Crystal & Symmetry & System & Method & Remark & Result \\
\hline
B2AsSb & P3m1 & - & DFT (PBEsol) & - & density 5.752 g/cm³; mean distance to the nearest neighbour 2.121 Å; lattice constant a 3.528 Å; lattice constant c 5.847 Å; mean distance from the B site to its 4 nearest neighbours 2.172 Å \\
Ba1 O1 Se1 Sr1 & P4/mmm & in the BaSrOS lattice & MS2 & - & computed smallest direct gap 1.878 eV \\
ferrite (Fe) & - & Fmmm symmetry prior to relaxation & revPBE & doubtful: it includes the strain energy of another functional's geometry & energy relative to the hcp structure -137.6 meV/atom \\
ordered SnS$_{1.25}$Se$_{0.75}$ & Cm & in the Mo$_4$S$_5$Se$_3$ lattice & PBE+D3(BJ) & - & density of states within about 0.4 eV of the Fermi level 0.395 states/eV per atom \\
Cl1 N2 Sc1 V2 & P$\bar{6}$m2 & - & TPSS & doubtful: it includes the strain energy of another functional's geometry & formation energy -1.1 eV per atom \\
O6 Pb1 Sr1 Ti2 & Amm2 & -2% (001) biaxial strain & DFT (PBEsol) & - & volume 12 Å³ per atom \\
Mg2TiO4 & P-3m1 & on the lattice of Mg2SiO4 & DFT (PBEsol) & - & lowest optical phonon at the zone centre (negative if imaginary) 95.54 cm⁻¹ \\
CsAsTe2 & P4/mbm & - & r2SCAN+rVV10 & - & density of states within about 0.2 eV of the Fermi level 0.654 states/eV per atom \\